triclinic AgCu6VMo5O24 (space group P1), gap: HSE06, wavelength: 589, thickness: 30 | r²SCAN+U with independent particles and HSE06's gap, at 589 nm | refractive index at 589 nm, if that lies below the direct gap 2.26 | birefringence at 589 nm, if that lies below the direct gap 0.158
brookite titanium dioxide, gap: G0W0, wavelength: 589, thickness: 500 | r²SCAN with independent particles and G0W0's gap, at 589 nm | refractive index at 589 nm, if that lies below the direct gap 2.44 | birefringence at 589 nm, if that lies below the direct gap 0.090
crednerite CuMnO2, gap: HSE06, wavelength: 589, thickness: 50 | r²SCAN+U with independent particles and HSE06's gap, at 589 nm | refractive index at 589 nm, if that lies below the direct gap 2.63 | birefringence at 589 nm, if that lies below the direct gap 0.549
K2Sb4O11 (space group C2/m), gap: own, wavelength: 589, thickness: 500 | r²SCAN with independent particles and r²SCANh's gap, at 589 nm | refractive index at 589 nm, if that lies below the direct gap 1.77 | birefringence at 589 nm, if that lies below the direct gap 0.036
tetragonal Sr3TiO5 (space group I4/mcm) | an independent-particle absorption spectrum (r²SCAN, shifted to HSE06's gap) | refractive index at 589 nm, if that lies below the direct gap 1.93 | theoretical height of the onset of absorption above the band gap 0.31 eV | birefringence at 589 nm 0.041 | refractive index at 589 nm 1.927
rhombohedral perovskite LAO, gap: HSE06, wavelength: 589, thickness: 500 | r²SCAN with independent particles and HSE06's gap, at 589 nm | refractive index at 589 nm, if that lies below the direct gap 2.05 | birefringence at 589 nm, if that lies below the direct gap 0.017
orthorhombic Ti3GeO8 (space group C222), gap: HSE06, wavelength: 589, thickness: 500 | r²SCAN with independent particles and HSE06's gap, at 589 nm | refractive index at 589 nm, if that lies below the direct gap 2.276 | birefringence at 589 nm, if that lies below the direct gap 0.010
orthorhombic TbCrGeO5 (space group Pbam), gap: own, wavelength: 589, thickness: 500 | r²SCAN+U with independent particles and r²SCAN+U's gap, at 589 nm (remark: 4f levels left out) | refractive index at 589 nm, if that lies below the direct gap 2.144 | birefringence at 589 nm, if that lies below the direct gap 0.082
orthorhombic NaErTi2O6 (space group Pmn2_1), gap: HSE06, wavelength: 589, thickness: 500 | r²SCAN with independent particles and HSE06's gap, at 589 nm (remark: 4f levels left out) | refractive index at 589 nm, if that lies below the direct gap 2.289 | birefringence at 589 nm, if that lies below the direct gap 0.073
BaZnOS (space group Cmcm), gap: HSE06, wavelength: 589, thickness: 500 | r²SCAN with independent particles and HSE06's gap, at 589 nm | refractive index at 589 nm, if that lies below the direct gap 2.21 | birefringence at 589 nm, if that lies below the direct gap 0.176